Calculated properties

compound	space group	system	method	result
Ga4BP4Sb	R3m, No. 160	at 3 GPa	AM05	density of states N(E) averaged over approximately E_F ± 0.2 eV 0.118 states/eV per atom
AuCuAl	P3m1, No. 156	-	r2SCAN-L	density of states N(E) averaged over approximately E_F ± 0.2 eV 0.259 states/eV per atom; mean Fermi speed 10.24 10⁵ m/s